First-principles data

## α-AlF3(01-12) with one added AlF3 unit, ligand transfer F* + Al(NMe2)3 → NMe2* + AlF(NMe2)2, which hands NMe2 to the added Al atom (originally bonded to 5 F), 1.92 nm² cell
ωB97M-V//r2SCAN+rVV10 results
remark: not checked against measurements
energy of the most strongly bound state found relative to the separated reactants: -3.00 eV